Simulation summary

* BrClH<sub>2</sub>K<sub>4</sub> [#10], (001)-plane biaxial strain: +3%: PET-OMat-S (machine-learned potential) (remark: without LO-TO splitting) highest phonon wavenumber at q = 0 (without LO–TO splitting) 539 cm^-1
* GeSc<sub>2</sub>Te<sub>4</sub> [#166]: r2SCAN+SOC theoretical min. direct gap 1.005 eV
* CuO<sub>3</sub>Sr<sub>2</sub> [#71]: r2SCAN lowest optical phonon frequency at Γ (imaginary shown as negative) 119.8 cm^-1
* Al<sub>3</sub>Ga<sub>2</sub>P<sub>2</sub>Sb<sub>3</sub> [#160], under 3 GPa pressure: r2SCAN lowest optical phonon frequency at Γ (imaginary shown as negative) 37.40 cm^-1
* CuS<sub>4</sub>V<sub>2</sub> [#44], under 10 GPa pressure: PBEsol+DMFT largest screened d-shell local moment in the paramagnetic phase 0.309 Bohr magnetons, maximum short-time (τ = 0) d-shell moment 1.821 Bohr magnetons, quasiparticle mass renormalisation 1.285
* CoLuOP [#129], (001)-plane biaxial strain: -0.75%: PBEsol mean atomic volume 13.3 Å^3/atom
* MgRuPdIn [F-43m], -1.6% biaxial strain in the (111) plane: PBEsol electronic density of states near the Fermi level (within about 0.2 eV) 0.411 states/eV per atom, average Fermi velocity 5.611 10⁵ m/s, strain energy per atom 7.845 meV per atom, average in-plane normal stress (+ tensile, − compressive) -5.121 GPa
* HfO<sub>8</sub>Sn<sub>2</sub>Zr [#5]: PBEsol polycrystalline longitudinal elastic wave velocity v<sub>l</sub> 6.359 km/s, S-wave velocity of the polycrystalline material 3.306 km/s, Debye characteristic temperature from elastic data 490.3 K